MoReS2Te2 [Imm2, no. 44], -1% biaxial strain in the (001) plane; DFT (PBEsol); mean atomic volume: 21 Å³ per atom
Na4Au2CSe [Amm2, no. 38]; PBE+D3(BJ); mean atomic volume: 20 Å³ per atom
GeSiO4 [P21]; PET-OMat-S (machine-learned potential); mean atomic volume: 15 Å³ per atom
AsAl2BN4 [Pm]; DFT (PBE); mean atomic volume: 10 Å³ per atom